Calculated properties

[r2SCAN+rVV10] Cu2MgSiTe3S (space group Cm): mean electron mass = 0.40 m_e
[r2SCAN meta-GGA] K2In2SnO6 (space group C2/m): mean electron mass = 0.36 m_e
[r2SCAN+rVV10] C16H20CuN14 (space group P-1): mean electron mass = 32.00 m_e
[r2SCAN meta-GGA] SrEuCl2F2 (space group P4mm): mean electron mass = 0.61 m_e
[r2SCAN meta-GGA] AcRuO4Cl (space group C2/m): mean electron mass = 12.00 m_e
[r2SCAN+U] Mg2MnPuO6 (space group R3): mean electron mass = 1.80 m_e
[r2SCAN+rVV10] AlTi4Te8 (space group F-43m): mean electron mass = 1.00 m_e
[r2SCAN+U] CaV4O4(PO4)4 (space group P-1): mean electron mass = 3.00 m_e
[r2SCAN meta-GGA] BaSc2F8 (space group C2): mean electron mass = 11.00 m_e
[r2SCAN meta-GGA] MgZn2S3 (space group Cmc21): mean electron mass = 0.24 m_e
[r2SCAN+rVV10] Zn3AsBr3 (space group Pm): mean electron mass = 0.23 m_e
[r2SCAN+rVV10] C14H30CuN8O2S2 (space group P-1): mean electron mass = 8.10 m_e
[r2SCAN+rVV10] CsAuPuS3 (space group Cmcm): mean electron mass = 6.40 m_e
[r2SCAN meta-GGA] Ba2YNbO6 (space group Fm-3m): mean electron mass = 0.78 m_e
[r2SCAN meta-GGA] WMoO6 (space group P21/c): mean electron mass = 0.30 m_e
[r2SCAN meta-GGA] Cs2EuP2O7 (space group C2/c): mean electron mass = 0.49 m_e
[r2SCAN+U] CaLaCrMoO6 (space group Pc): mean electron mass = 16.00 m_e
[r2SCAN+rVV10] Sr(H2PO2)2 (space group C2/c): mean electron mass = 1.90 m_e
[r2SCAN meta-GGA] Ba3CaPdO6 (space group R-3c): mean electron mass = 5.50 m_e
[r2SCAN meta-GGA] parafransoletite (Ca3Be2(HPO4)2(PO4)2·4H2O): mean electron mass = 0.52 m_e
[r2SCAN meta-GGA] higher manganese silicide Mn4Si7: mean electron mass = 6.30 m_e
[r2SCAN+U] FeBO3 (space group Pnma): mean electron mass = 16.00 m_e
[r2SCAN meta-GGA] Ag2CuCdCl6 (space group P1): mean electron mass = 11.00 m_e
[r2SCAN meta-GGA] Cs2CaTa6Cl18 (space group R-3): mean electron mass = 12.00 m_e
[r2SCAN meta-GGA] PbHfSi2O7 (space group C2): mean electron mass = 1.10 m_e
[r2SCAN meta-GGA] RhSbSe (space group Pca21): mean electron mass = 0.94 m_e
[r2SCAN+rVV10] C9H18N2O3S (space group P21): mean electron mass = 20.00 m_e
[r2SCAN+rVV10] NaCu3TiTe4 (space group P-43m): mean electron mass = 1.90 m_e
[r2SCAN meta-GGA] K2CuPu3O12 (space group C2/m): mean electron mass = 4.20 m_e
[r2SCAN+rVV10] PuB2O6 (space group C2): mean electron mass = 18.00 m_e
[r2SCAN+U+rVV10] Na2Mn3Br6Cl2 (space group R-3m): mean electron mass = 2.80 m_e
[r2SCAN+rVV10] Sr2GaAsSe5 (space group Cmc21): mean electron mass = 0.41 m_e